DFT results

| crystal | symmetry | theory | remark | result |
|---|---|---|---|---|
| Cs2NaNbOBr5 | #107 | DFT (LDA) | doubtful: the average over energy may be far from the value at the Fermi level itself, and can even change the other way | density of states within about 0.2 eV of the Fermi level 0.474 states/eV per atom |
| MgCdHg2S4 | #160 | PET-MAD-S 1.6+D3(BJ) (machine-learned potential) | - | shear modulus (Hill average) 13.54 GPa; Young's modulus (Hill average) 37.71 GPa; elastic constant C11 81.68 GPa; elastic constant C12 50.20 GPa; elastic constant C13 44.00 GPa; elastic constant C33 89.16 GPa |
| ordered Hf0.25Zr0.75P | #156 | optB88-vdW | - | computed band gap 0.00 eV |
| C9Cl5N | #2 | rVV10 | without LO-TO splitting | highest zone-center phonon 2204 cm⁻¹ |